Simulation summary

| Compound | System | Functional | Remark | Result |
|---|---|---|---|---|
| vanadium–ruthenium neutral-atom pair in isolation | lowest-energy state found, with respect to the isolated atoms | scalar-relativistic LDA | not checked against measurements | interaction energy (0.25 Å apart) 10341.1 eV; interaction energy (0.3 Å apart) 6815.8 eV; interaction energy (0.35 Å apart) 4550.9 eV; interaction energy (0.4 Å apart) 3170.7 eV; interaction energy (0.45 Å apart) 2275.7 eV; interaction energy (0.5 Å apart) 1669.0 eV |
| rutile cell of 8 TiO2 formula units with 2 Ti replaced with Sc and 1 O atom removed | lowest arrangement found, (110) film clamped to the lattice of IrO2, space group Imm2 | HSE06 on r²SCAN+rVV10 geometries | not checked against measurements; for one orientation of the dopants | theoretical band gap 4.12 eV |
| a (001) superlattice of perovskite SrTiO3 and LaAlO3 | 1 and 1 cation planes in turn, stress-free, space group P4bm, pseudocubic axes a ≤ b | LDA | not checked against measurements | lattice constant a 3.784 Å; lattice constant b 3.784 Å; lattice constant c 3.834 Å; volume per formula unit 54.88 Å³; mean bond angle at the anions that join octahedra 170.1 degrees |
| amorphous multicomponent oxide with In, Ga and Zn cations in a mole ratio of 4:2:3 | O atom (bonded to 4 In; 3.93 Å from the defect) at interstitial H (charge +1; as a hydroxyl; nearest metals Zn at 2.4 Å, Zn at 2.5 Å, Ga at 2.6 Å, In at 2.7 Å and In at 2.8 Å) | LAK on r²SCAN geometries | such values missed their lab check; a learned potential made the glass; the sign means little, as η is near 1 | quadrupole coupling C_Q of ¹⁷O -2.23 MHz |
| oxygen vacancy after NH addition in the near-interface region of an all-amorphous SiO2-on-InGaZnO4 stack (model #2) | distance from interface 2 into the amorphous InGaZnO4: 0.5 Å | HSE | one site in one model; the passivant doesn't stay bonded at the defect; this method missed its lab check | transition level above valence band of amorphous InGaZnO4 (+2/0) 1.16 eV |
| interstitial Cu atom in sp²-bonded a-BN | for q = +1, averaged over cells with only the lowest-energy site of each counted | r²SCAN | this method missed its lab check; the glass is a bond-switching model; the guest binds to a flaw of the glass in some cells | distance from Cu to its nearest atom 1.85 Å |
| O-covered Mo(110) (0.50 ML, threefold sites, 2×1) | N atom (in C3H3N2; bonded to 2 C, and to 2 Mo of the surface) of reacted imidazole (split into C3H3N2 (on Mo) and H (on Mo)), adsorbed at a surface density of 0.89 × 10¹⁴ per cm² | r²SCAN ΔSCF on r²SCAN+rVV10 geometries | not checked against measurements; other products may be lower | core-level N 1s binding-energy shift (relative to N bonded to 2 C in gaseous imidazole, after adding the adsorbate-free surface's work function) -0.20 eV; initial-state part of the N 1s shift (relative to N bonded to 2 C in gaseous imidazole, after adding the adsorbate-free surface's work function) 2.97 eV; final-state (screening) part of the N 1s shift (relative to N bonded to 2 C in gaseous imidazole, after adding the adsorbate-free surface's work function) -3.17 eV |
| H⁻ formation via the gas-phase ion-pair process WH + e → H⁻ + W⁺ + e | - | r²SCAN-D4//ωB97X-D3(BJ) | not checked against measurements; includes a large, rough spin-orbit shift | thermochemical threshold energy at 0 K 10.04 eV |